HNMe2 adsorbed on α-cristobalite SiO2(101) with 4.9 single silanols per nm², adsorbed without dissociation, 0.61/nm² / r2SCAN+rVV10 / surface distortion energy: 0.38 eV / adsorbate deformation energy: 0.01 eV / interaction energy of the deformed adsorbate and surface: -1.28 eV / nonlocal vdW term of the adsorption energy: -0.18 eV